Crystal, Case, Theory, Remark, Result
amorphous In-Ga-Zn oxide (In:Ga:Zn = 2:1:3), "O atom (bonded to 4 In; 3.93 Å from the defect) at interstitial H (charge -1; as a hydroxyl; nearest metals Zn at 2.3 Å, In at 2.5 Å, Zn at 2.6 Å, In at 2.8 Å and In at 2.8 Å)", HSE06 on r²SCAN geometries, "such values missed their lab check; a learned potential made the glass; it may ionize in a larger cell; metals trap two of the electrons, and in HSE06 such forms are almost never as stable as charge +1; the sign means little, as η is near 1", ¹⁷O NMR quadrupolar coupling parameter C_Q -2.05 MHz
amorphous ternary oxide containing indium and zinc in a mole ratio of 2 to 1, "O atom (bonded to 2 In and 2 Zn at 2.06 to 2.16 Å), defect-free, melt-quenched sample 5", HSE06 on r²SCAN geometries, such values missed their lab check; a learned potential made the glass, ¹⁷O NMR quadrupolar coupling parameter C_Q -2.01 MHz
amorphous In-Ga-Zn oxide (In:Ga:Zn = 10:1:1), "O atom (bonded to 3 In and 1 Zn; 2.76 Å from the defect) at interstitial H (charge -1; as H on metal; nearest metals In at 1.7 Å, Zn at 2.2 Å, Ga at 3.0 Å, In at 3.1 Å and In at 3.5 Å)", LAK on r²SCAN geometries, "such values missed their lab check; a learned potential made the glass; usually not the lowest form at this charge; includes a lasting rearrangement of the glass; the sign means little, as η is near 1", ¹⁷O NMR quadrupolar coupling parameter C_Q 1.75 MHz
amorphous ternary oxide containing indium and gallium in a mole ratio of 1 to 5, "O atom (bonded to 1 In and 2 Ga; 3.67 Å from the defect) at an O vacancy holding one H (charge +1; as H on metal; the missing O was bonded to 1 In and 2 Ga; nearest metals Ga at 1.6 Å, In at 2.3 Å, Ga at 2.7 Å, Ga at 2.9 Å and Ga at 3.2 Å)", LAK on r²SCAN geometries, such values missed their lab check; a learned potential made the glass; includes a lasting rearrangement of the glass, ¹⁷O NMR quadrupolar coupling parameter C_Q 6.33 MHz
amorphous ternary oxide containing indium and gallium in a mole ratio of 1 to 2, "O atom (bonded to 4 Ga; 2.85 Å from the defect) at an O vacancy holding one H (charge -1; as H on metal; the missing O was bonded to 1 In and 2 Ga; nearest metals Ga at 1.6 Å, In at 1.7 Å, Ga at 2.1 Å, Ga at 3.2 Å and Ga at 3.8 Å)", LAK on r²SCAN geometries, "such values missed their lab check; a learned potential made the glass; metals trap two of the electrons, and in HSE06 such forms are almost never as stable as charge +1", ¹⁷O NMR quadrupolar coupling parameter C_Q -2.63 MHz
amorphous In-Ga-Zn oxide (In:Ga:Zn = 5:1:3), "O atom (bonded to 3 In and 1 Zn; 2.91 Å from the defect) at an O vacancy (charge +2; the missing O was bonded to 3 In and 1 Zn; nearest metals Zn at 2.1 Å, In at 2.5 Å, In at 2.6 Å, In at 2.8 Å and Zn at 3.1 Å)", DFT-r2SCAN, such values missed their lab check; a learned potential made the glass; includes a lasting rearrangement of the glass, ¹⁷O NMR quadrupolar coupling parameter C_Q -3.22 MHz; η_Q 0.30
amorphous Ga-Zn oxide (Ga:Zn = 1:5), "O atom (bonded to 3 Zn; 2.68 Å from the defect) at interstitial H (charge -1; as H on metal; nearest metals Zn at 1.7 Å, Ga at 1.8 Å, Zn at 2.2 Å, Zn at 3.0 Å and Zn at 3.1 Å)", DFT-r2SCAN, such values missed their lab check; a learned potential made the glass; usually not the lowest form at this charge, ¹⁷O NMR quadrupolar coupling parameter C_Q 5.82 MHz; η_Q 0.54
amorphous ternary oxide containing indium and gallium in a mole ratio of 2 to 1, "O atom (bonded to 4 In; 3.42 Å from the defect) at an O vacancy (charge +2; the missing O was bonded to 3 In; nearest metals In at 2.2 Å, In at 2.3 Å, In at 2.5 Å, In at 3.4 Å and In at 3.4 Å)", LAK on r²SCAN geometries, such values missed their lab check; a learned potential made the glass, ¹⁷O NMR quadrupolar coupling parameter C_Q -2.37 MHz
amorphous ternary oxide containing indium and zinc in a mole ratio of 1 to 3, "O atom (bonded to 1 In and 3 Zn at 1.98 to 2.33 Å), defect-free, melt-quenched sample 5", DFT-r2SCAN, such values missed their lab check; a learned potential made the glass, ¹⁷O NMR quadrupolar coupling parameter C_Q 2.70 MHz; η_Q 0.10
amorphous ternary oxide containing gallium and zinc in a mole ratio of 1 to 2, "O atom (neighbours Zn at 1.83 Å (which has 3 O), Zn at 1.90 Å (4 O), Zn at 1.98 Å (4 O); 2.98 Å from the defect) at an O vacancy (charge +2; the missing O was bonded to 4 Zn; nearest metals Zn at 1.9 Å, Zn at 2.1 Å, Zn at 2.4 Å, Zn at 3.0 Å and Zn at 3.3 Å)", DFT-r2SCAN, such values missed their lab check; a learned potential made the glass, ¹⁷O NMR quadrupolar coupling parameter C_Q -3.29 MHz; η_Q 0.57
amorphous ternary oxide containing gallium and zinc in a mole ratio of 2 to 1, "O atom (bonded to 3 Ga; 3.61 Å from the defect) at an O vacancy with two H 3.4 and 5.8 Å away (charge +2; as one H on metal and a hydroxyl; the missing O was bonded to 2 Ga and 1 Zn; the metals nearest to the vacant site are Ga at 1.7 Å, Ga at 2.0 Å, Zn at 2.2 Å, Ga at 3.3 Å and Zn at 3.4 Å)", HSE06 on r²SCAN geometries, such values missed their lab check; a learned potential made the glass; includes a lasting rearrangement of the glass, ¹⁷O NMR quadrupolar coupling parameter C_Q 4.78 MHz
amorphous phase of InGaZnO₄ (3 K/ps quench), "O atom (bonded to 2 In and 1 Zn; 2.94 Å from the defect) at an O vacancy with one H 2.4 Å away (charge -1; as H on metal; the missing O was bonded to 2 Ga and 1 Zn; the metals nearest to the vacant site are Zn at 1.4 Å, Ga at 1.4 Å, Ga at 2.0 Å, Zn at 3.4 Å and Zn at 3.7 Å)", HSE06 on r²SCAN geometries, "such values missed their lab check; a learned potential made the glass; it may ionize in a larger cell; metals trap two of the electrons, and in HSE06 such forms are almost never as stable as charge +1", ¹⁷O NMR quadrupolar coupling parameter C_Q 6.21 MHz
amorphous In-Ga-Zn oxide (In:Ga:Zn = 1:1:2), "O atom (bonded to 2 In, 1 Ga and 1 Zn; 2.91 Å from the defect) at an O vacancy (charge 0; the missing O was bonded to 1 Ga and 3 Zn; nearest metals Ga at 1.4 Å, Zn at 1.7 Å, Zn at 1.7 Å, Zn at 2.3 Å and Zn at 3.3 Å)", LAK on r²SCAN geometries, such values missed their lab check; a learned potential made the glass, ¹⁷O NMR quadrupolar coupling parameter C_Q 2.25 MHz
amorphous InGaZnO_x (In/Ga/Zn molar ratio 3/1/1), "O atom (bonded to 3 In and 1 Zn; 3.24 Å from the defect) at interstitial H (charge -1; as a hydroxyl; nearest metals Zn at 2.5 Å, Ga at 2.7 Å, In at 2.7 Å, Zn at 2.7 Å and In at 2.9 Å)", DFT-r2SCAN, "such values missed their lab check; a learned potential made the glass; it may ionize in a larger cell; metals trap two of the electrons, and in HSE06 such forms are almost never as stable as charge +1", ¹⁷O NMR quadrupolar coupling parameter C_Q -3.49 MHz; η_Q 0.44
amorphous InGaZnO_x (In/Ga/Zn molar ratio 4/1/1), "O atom (bonded to 2 In, 1 Ga and 1 Zn; 3.64 Å from the defect) at an O vacancy holding one H (charge +1; as H on metal; the missing O was bonded to 2 In and 1 Ga; nearest metals Ga at 1.7 Å, In at 2.4 Å, In at 2.6 Å, In at 3.3 Å and In at 3.6 Å)", DFT-r2SCAN, such values missed their lab check; a learned potential made the glass, ¹⁷O NMR quadrupolar coupling parameter C_Q -1.89 MHz; η_Q 0.60
amorphous Ga-Zn oxide (Ga:Zn = 5:1), "O atom (bonded to 3 Ga; 2.16 Å from the defect) at an O vacancy holding one H (charge +1; as H on metal; the missing O was bonded to 3 Ga; nearest metals Ga at 1.8 Å, Ga at 1.8 Å, Ga at 2.0 Å, Zn at 2.9 Å and Ga at 3.0 Å)", LAK on r²SCAN geometries, such values missed their lab check; a learned potential made the glass, ¹⁷O NMR quadrupolar coupling parameter C_Q 4.80 MHz
amorphous InGaZnO_x (In/Ga/Zn molar ratio 1/3/6), "O atom (bonded to 1 Ga and 3 Zn; 3.19 Å from the defect) at an O vacancy (charge +2; the missing O was bonded to 2 Ga and 1 Zn; nearest metals Ga at 1.8 Å, Zn at 1.9 Å, Ga at 2.7 Å, In at 3.1 Å and Zn at 3.1 Å)", LAK on r²SCAN geometries, "such values missed their lab check; a learned potential made the glass; the sign means little, as η is near 1", ¹⁷O NMR quadrupolar coupling parameter C_Q -4.39 MHz
amorphous ternary oxide containing indium and zinc in a mole ratio of 1 to 5, "O atom (bonded to 2 In and 2 Zn; 2.67 Å from the defect) at an O vacancy holding one H (charge -1; as H on metal; the missing O was bonded to 2 In and 2 Zn; nearest metals Zn at 1.8 Å, Zn at 2.0 Å, In at 2.3 Å, In at 2.7 Å and Zn at 3.4 Å)", HSE06 on r²SCAN geometries, "such values missed their lab check; a learned potential made the glass; it may ionize in a larger cell; metals trap two of the electrons, and in HSE06 such forms are almost never as stable as charge +1; the sign means little, as η is near 1", ¹⁷O NMR quadrupolar coupling parameter C_Q -2.12 MHz
amorphous ternary oxide containing indium and zinc in a mole ratio of 1 to 1, "O atom (bonded to 4 In; 3.51 Å from the defect) at interstitial H (charge +1; as a hydroxyl; nearest metals In at 2.6 Å, In at 2.7 Å, In at 2.8 Å, Zn at 3.0 Å and In at 3.1 Å)", HSE06 on r²SCAN geometries, such values missed their lab check; a learned potential made the glass, ¹⁷O NMR quadrupolar coupling parameter C_Q -1.65 MHz
amorphous InGaZnO_x (In/Ga/Zn molar ratio 2/3/1), "O atom (bonded to 2 In and 1 Ga at 1.85 to 2.14 Å), defect-free, melt-quenched sample 7", HSE06 on r²SCAN geometries, such values missed their lab check; a learned potential made the glass, ¹⁷O NMR quadrupolar coupling parameter C_Q 4.42 MHz
amorphous ternary oxide containing gallium and zinc in a mole ratio of 1 to 1, "O atom (neighbours Ga at 1.93 Å (which has 4 O), Zn at 1.94 Å (4 O), Ga at 2.00 Å (3 O), Zn at 2.07 Å (4 O); 1.7 Å from the defect) at an O vacancy (charge 0; the missing O was bonded to 2 Ga and 1 Zn; nearest metals Ga at 1.4 Å, Zn at 1.8 Å, Ga at 2.0 Å, Zn at 3.1 Å and Zn at 3.2 Å)", DFT-r2SCAN, such values missed their lab check; a learned potential made the glass, ¹⁷O NMR quadrupolar coupling parameter C_Q -1.46 MHz; η_Q 0.66
amorphous InGaZnO_x (In/Ga/Zn molar ratio 1/3/2), "O atom (bonded to 2 In and 2 Ga; 3.17 Å from the defect) at interstitial H (charge -1; as a hydroxyl; nearest metals Ga at 2.5 Å, Zn at 2.5 Å, Zn at 2.6 Å, Ga at 2.7 Å and In at 2.9 Å)", DFT-r2SCAN, "such values missed their lab check; a learned potential made the glass; metals trap two of the electrons, and in HSE06 such forms are almost never as stable as charge +1; includes a lasting rearrangement of the glass", ¹⁷O NMR quadrupolar coupling parameter C_Q -3.16 MHz; η_Q 0.80
amorphous InGaZnO_x (In/Ga/Zn molar ratio 1/4/1), "O atom (bonded to 1 In and 2 Ga at 1.92 to 2.04 Å), defect-free, melt-quenched sample 6", DFT-r2SCAN, such values missed their lab check; a learned potential made the glass, ¹⁷O NMR quadrupolar coupling parameter C_Q 4.22 MHz; η_Q 0.59
amorphous InGaZnO_x (In/Ga/Zn molar ratio 2/1/2), "O atom (bonded to 2 In, 1 Ga and 1 Zn; 3.84 Å from the defect) at an O vacancy holding one H (charge +1; as H on metal; the missing O was bonded to 2 In and 1 Zn; nearest metals In at 2.1 Å, Zn at 2.5 Å, Zn at 2.6 Å, In at 2.7 Å and Zn at 3.2 Å)", LAK on r²SCAN geometries, such values missed their lab check; a learned potential made the glass, ¹⁷O NMR quadrupolar coupling parameter C_Q -1.46 MHz
amorphous ternary oxide containing indium and gallium in a mole ratio of 3 to 1, "O atom (bonded to 4 In at 2.12 to 2.29 Å), defect-free, melt-quenched sample 8", DFT-r2SCAN, such values missed their lab check; a learned potential made the glass, ¹⁷O NMR quadrupolar coupling parameter C_Q 2.46 MHz; η_Q 0.43
amorphous In-Ga-Zn oxide (In:Ga:Zn = 2:1:1), "O atom (bonded to 2 In and 1 Ga; 3.85 Å from the defect) at an O vacancy holding one H (charge -1; as H on metal; the missing O was bonded to 1 In, 1 Ga and 1 Zn; nearest metals Zn at 1.5 Å, Ga at 1.8 Å, In at 2.0 Å, Ga at 2.7 Å and Zn at 3.5 Å)", LAK on r²SCAN geometries, "such values missed their lab check; a learned potential made the glass; the structure isn't a minimum in HSE06; it may ionize in a larger cell; metals trap two of the electrons, and in HSE06 such forms are almost never as stable as charge +1", ¹⁷O NMR quadrupolar coupling parameter C_Q -4.71 MHz
amorphous In-Zn oxide (In:Zn = 1:2), "O atom (bonded to 1 In and 3 Zn; 3.26 Å from the defect) at interstitial H (charge -1; as H on metal; nearest metals Zn at 1.6 Å, In at 1.8 Å, Zn at 2.4 Å, Zn at 2.9 Å and Zn at 3.1 Å)", LAK on r²SCAN geometries, such values missed their lab check; a learned potential made the glass; usually not the lowest form at this charge, ¹⁷O NMR quadrupolar coupling parameter C_Q -2.62 MHz
amorphous In2O3, "O atom (bonded to 4 In; 3.09 Å from the defect) at an O vacancy with one H 2.1 Å away (charge -1; as H on metal; the missing O was bonded to 3 In; the metals nearest to the vacant site are In at 1.6 Å, In at 1.8 Å, In at 2.1 Å, In at 3.6 Å and In at 3.8 Å)", LAK on r²SCAN geometries, "such values missed their lab check; a learned potential made the glass; it may ionize in a larger cell; metals trap two of the electrons, and in HSE06 such forms are almost never as stable as charge +1", ¹⁷O NMR quadrupolar coupling parameter C_Q -1.78 MHz
amorphous In-Ga oxide (In:Ga = 1:1), "O atom (bonded to 1 In and 2 Ga; 2.68 Å from the defect) at interstitial H (charge -1; as H on metal; nearest metals Ga at 1.7 Å, Ga at 2.0 Å, In at 3.1 Å, In at 3.1 Å and In at 3.3 Å)", LAK on r²SCAN geometries, such values missed their lab check; a learned potential made the glass; usually not the lowest form at this charge, ¹⁷O NMR quadrupolar coupling parameter C_Q 4.84 MHz
amorphous InGaZnO_x (In/Ga/Zn molar ratio 3/2/1), "O atom (bonded to 2 In and 1 Zn; 2.55 Å from the defect) at an O vacancy (charge 0; the missing O was bonded to 1 Ga and 3 Zn; nearest metals Zn at 1.6 Å, Ga at 1.7 Å, Zn at 2.3 Å, Zn at 2.5 Å and In at 3.2 Å)", HSE06 on r²SCAN geometries, such values missed their lab check; a learned potential made the glass, ¹⁷O NMR quadrupolar coupling parameter C_Q 5.64 MHz
non-crystalline Ga₂O₃, "O atom (bonded to 3 Ga; 3.43 Å from the defect) at an O vacancy (charge +2; the missing O was bonded to 3 Ga; nearest metals Ga at 1.8 Å, Ga at 2.5 Å, Ga at 2.5 Å, Ga at 2.5 Å and Ga at 3.1 Å)", DFT-r2SCAN, such values missed their lab check; a learned potential made the glass; includes a lasting rearrangement of the glass, ¹⁷O NMR quadrupolar coupling parameter C_Q 6.24 MHz; η_Q 0.17
amorphous ternary oxide containing indium and zinc in a mole ratio of 5 to 1, "O atom (bonded to 4 In; 2.89 Å from the defect) at an O vacancy (charge +2; the missing O was bonded to 3 In; nearest metals In at 2.2 Å, In at 2.4 Å, In at 2.7 Å, Zn at 2.9 Å and In at 3.4 Å)", DFT-r2SCAN, such values missed their lab check; a learned potential made the glass, ¹⁷O NMR quadrupolar coupling parameter C_Q 2.96 MHz; η_Q 0.81